Computed values

formula; symmetry; case; theory; result
Co3Cu3Pt2; R-3m; 1/1 superlattice; MACE-MPA-0 (machine-learned potential); formation energy -0.01 eV/atom
Lu2MnNi2; Immm; -; PBEsol; volume 16.7 Å³/atom